Si(100)-(2×1), with one OH and one H on each dimer, and every OH on the same side of the row, then modified (OH replaced by F: 0.8 per nm²), recoil ejection of SiF from the surface, kick along the outward normal to the group SiF as a whole, which has 3 Si-Si bonds to the surface and whose Si lies 2.11 Å below the highest atom, 1.18 nm² cell at 0 K
functional: DFT (r2SCAN)
remark: Bader's method divides the host's own bonds unreliably
Bader charge of the kicked Si (before the kick): 0.81 e
mean Bader charge of the Si bonded to it (before the kick): 0.19 e